At the LAK on r2SCAN geometries level, an O atom (bonded to 1 Ga and 3 Zn; 2.93 Å from the defect) at interstitial H (charge -1; as a hydroxyl; nearest metals Zn at 2.4 Å, Ga at 2.5 Å, Zn at 2.5 Å, Zn at 2.5 Å and Ga at 3.0 Å) in amorphous Ga-Zn oxide (Ga:Zn = 1:2) (remark: such values missed their lab check; a learned potential made the glass; metals trap two of the electrons, and in HSE06 such forms are almost never as stable as charge +1) shows a quadrupole coupling C_Q of ¹⁷O of 2.12 MHz.